| Formula | Space group | System | Method | Remark | Result |
|---|---|---|---|---|---|
| GaGe₃Mn₄ | R3 | ε_biax = +3.6% in the (101̄0) plane | PBEsol | - | density of states within about 0.2 eV of the Fermi level 0.696 states/eV per atom; spin polarisation near the Fermi level -0.18 %; largest spin moment on one atom 2.008 μB; energy relative to the unstrained cell 21.60 meV/atom; mean in-plane stress, positive in tension 7.874 GPa |
| NiPt₃Te₄ | Fmmm | (001) plane strained biaxially by +3%, remaining dimensions unchanged | HSE06 | - | density of states within about 0.2 eV of the Fermi level 0.077 states/eV per atom |
| Ni₂SbSn | P6̄m2 | - | TPSS | - | density of states within about 0.2 eV of the Fermi level 0.491 states/eV per atom; mean Fermi velocity 6.619 10⁵ m/s |
| GaNiRu₂Zr₄ | R3̄m | +1.6% uniaxial deformation along [0001] | r2SCAN | - | density of states within about 0.2 eV of the Fermi level 0.741 states/eV per atom; energy relative to the unstrained cell 1.367 meV/atom; uniaxial stress, positive in tension 1.558 GPa |
| AsGePPbSn | P1 | - | PBEsol | doubtful: it relaxed to a cell whose proportions differ from the given one's by over 8% | density of states within about 0.2 eV of the Fermi level 0.201 states/eV per atom; shear modulus (Hill average) 12.08 GPa; Young's modulus (Hill average) 33.41 GPa; Poisson's ratio (Hill average) 0.382; longitudinal speed of sound in a polycrystal 3.133 km/s; transverse speed of sound in a polycrystal 1.367 km/s |
| Al₄HfIr₅ | P4/mmm | +1.5% uniaxial deformation along [001] | r2SCAN | - | density of states within about 0.2 eV of the Fermi level 0.179 states/eV per atom; energy relative to the unstrained cell 2.910 meV/atom; uniaxial stress, positive in tension 4.355 GPa |
| IrNi4 | Immm | - | TASK | - | density of states within about 0.2 eV of the Fermi level 1.282 states/eV per atom; spin polarisation near the Fermi level -64.08 %; largest spin moment on one atom 0.783 μB |
| AlIn₄N₄Sb | R3m | - | r²SCAN+rVV10 | - | density of states within about 0.2 eV of the Fermi level 0.131 states/eV per atom |